First-principles data

## Rh2Ga2Ge (10-10) (P-3m1), slab thickness = 7.2 Å
r²SCAN+D3(BJ)-ATM results
remark: doubtful
electronic density of states near the Fermi level (within about 0.2 eV): 0.443 states/eV per atom

## Ga2Al3 (R-3m)
r²SCAN results
electronic density of states near the Fermi level (within about 0.2 eV): 0.355 states/eV per atom